| crystal | space group | case | method | remark | result |
|---|---|---|---|---|---|
| cubic In2O3 | - | point defect V_In, charge +2, spin 3/2, on the In site with 6 O at a mean 2.19 Å, about C2 symmetry, nucleus: O with 1 O at 1.31 Å and 1 In at 2.47 Å, 3.51 Å from the atom with the most spin, mean of 2 alike | r2SCAN on HSE06 geometries | a lower, rearranged state exists; the state is in doubt; the ground state is unsure | atomic spin population (Voronoi partitioning) 0.468 electrons |
| quartz (SiO2) | P3_221 | F_i–B_Si center, charge -1, spin 1/2, about C1 symmetry, nucleus: Si with 1 F at 1.64 Å and 4 O at 1.64 to 1.85 Å, 1.66 Å from the atom with the most spin | HSE06 | the isotropic part lacks core polarization | ²⁹Si HFC A_xx (principal value of smallest magnitude) 52.9 MHz; ²⁹Si A-tensor principal component of second-largest magnitude 58.9 MHz; largest-magnitude principal value of the ²⁹Si hyperfine tensor 60.1 MHz |
| tetragonal WSi2 | I4/mmm | C11b crystal, equal tensile stress in all directions | r²SCAN | past the first instability in r2SCAN | separation r(Si–Si) of the neighboring atoms pulled apart most on loading to 10% mean linear strain 2.963 angstrom; separation r(Si–Si) of the neighboring atoms pulled apart most on loading to 12% mean linear strain 3.054 angstrom; separation r(Si–Si) of the neighboring atoms pulled apart most on loading to 14% mean linear strain 3.194 angstrom |
| Mo(NH2)(CO)2* → Mo(CO)2* + NH2* on the Mo/N-terminated β-Mo2N(001) surface | - | - | optB88-vdW//rev-vdW-DF2 | this method puts whole depositions too far uphill; the surface itself rearranges | reaction energy relative to isolated adsorbed species, without coadsorbate interactions 0.32 eV |
| surface-bound Al(N(CH3)3) on Al3Sc (111), Al/Sc-terminated | - | - | RPBE//rev-vdW-DF2 | the same calculation in rev-vdW-DF2 missed its lab check | formation energy relative to Al(s), CH4(g), NH3(g) and H2(g) 2.84 eV |
| Cu(110) + 11.2 N/nm² (adsorbed on the bare surface) | - | 0.72 nm² surface cell | r2SCAN+rVV10 | a rebuilt layer, which a real surface needn't reach | mean Bader charge before the modification, lifted surface Cu bonded to 2 N of the added atoms -0.01 e; mean Bader charge after the modification, lifted surface Cu bonded to 2 N of the added atoms 0.53 e; ⟨d_Cu–Cu⟩ of intact back bonds prior to surface modification (lifted surface Cu bearing 2 added N) 2.492 angstrom; mean length after the modification step of the back bonds to copper that remain intact, at a lifted surface copper atom bonded to 2 of the added nitrogen atoms 2.607 angstrom |
| loss of one H atom from adsorbed Ti(NH2)Cl to the N/Ti-terminated TiN(100) surface, leaving Ti(NH)Cl* and H* | - | - | optB88-vdW//rev-vdW-DF2 | the same calculation in rev-vdW-DF2 missed its lab check; the barrier may be too low, as DFT didn't follow the whole path | barrier height from the adsorbed reactant to the transition state 0.83 eV |
| amorphous Si3N4 with 4.3 NH2 and 4.3 NH per 100 Å² of surface | - | reaction [C6H4N3]* + Ru(EtCp)2 → EtCp* + [C6H4N3]Ru(EtCp) (Ru(EtCp)2 = bis(ethylcyclopentadienyl)ruthenium) at a full inhibitor layer of benzotriazole (bound by benzotriazole + NH2* → C6H4N3* + NH3; 3.4 per nm²), 1.16 nm² supercell | optB88-vdW//r2SCAN+rVV10 | not checked against measurements; from a constrained structure, not a true saddle; its edge-sharing tetrahedra may be unusually reactive; one patch of a glass that a learned potential made; the slab has a lower form | transition-state level, with the zero of energy at the separated reactants 7.45 eV; barrier height measured from the adsorbed state 8.38 eV |
| bare Si(100), with buckled dimers (p(2×2)) | - | one impact of a neutral 75 eV Ar atom, incident along the normal, aimed at a point 0.1 Å from the highest Si atom, on a line that passes 0.10 Å from Si at the top and 1.82 Å from Si 1.4 Å below the top, slab at 0 K, depths below the host's highest atom, negative above it | r2SCAN molecular dynamics | one trajectory, not a mean | E_k(projectile) at t = 25.6 fs 2.32 eV; E_k(projectile) at t = 48.5 fs 1.01 eV; E_k(projectile) at t = 123 fs 0.34 eV; E_k(projectile) at t = 207 fs 0.54 eV; E_k(projectile) at t = 276 fs 0.88 eV; E_k(projectile) at t = 333 fs 1.17 eV |
| wurtzite CoO(0001) with 5.7 bridging OH per nm² (a model of cobalt's native oxide) | - | reaction OH* + aniline → NHPh* + H2O, 1.40 nm² cell, gas at 10 Pa | transition-state theory on HSE06-D3(BJ)//r2SCAN+rVV10 | r2SCAN+rVV10 missed its lab check on sticking probabilities; includes a rearrangement of the surface | Arrhenius activation energy of the reaction from the adsorbed state at 250 °C 0.57 eV; log10 k_fwd (k_fwd in s⁻¹, adsorbed reactant) at 250 °C 7.3 |
| fluorinated monoclinic HfO2(001) surface with 7.6 bridging F atoms per nm² | - | Si atom (in C3H9Si; bonded to 3 C, and to O of the surface) of reacted SiMe3Cl (split into C3H9Si (on O) and Cl (on Hf)), surface coverage 0.95 nm⁻² | r2SCAN ΔSCF on r2SCAN+rVV10 geometries | not checked against measurements; one of several forms of this termination; the surface is metastable, as it has a lower form; other products may be lower | Si 2p3/2 binding energy shift relative to Si bonded to 3 C and one Cl in gas-phase SiMe3Cl -0.52 eV; initial-state part of the Si 2p3/2 shift (relative to Si bonded to 3 C and Cl in gaseous SiMe3Cl) 0.48 eV; final-state (screening) part of the Si 2p3/2 shift (relative to Si bonded to 3 C and Cl in gaseous SiMe3Cl) -1.00 eV |
| the gas-phase ligand exchange NbI5 + Si2H6 → NbHI4 + SiH3SiH2I | - | - | ωB97M-V//ωB97X-D3(BJ) | - | κ_Eckart (highest TS, 100 °C) 1; κ_Eckart (highest TS, 200 °C) 1; κ_Eckart (highest TS, 300 °C) 1; κ_Eckart (highest TS, 400 °C) 1 |